First-principles data

* O vacancy in the vicinity of the a-In3GaZn2O8/a-HfO2 interface, 6.4 Å into the a-In3GaZn2O8 from interface 1: DFT-HSE06 (remark: one site in one model; shallow levels aren't counted; a lower structure may be missing) thermodynamically stable charge state for all Fermi levels in the gap of amorphous In3GaZn2O8 2 e
* O vacancy with 2 added H atoms near the amorphous Al2O3/amorphous In3GaZn2O8 interface, 0.4 Å into the a-Al2O3 from interface 1: DFT-r2SCAN (remark: one site in one model; shallow levels aren't counted; the passivant doesn't stay bonded at the defect) thermodynamically stable charge state for all Fermi levels in the gap of amorphous In3GaZn2O8 4 e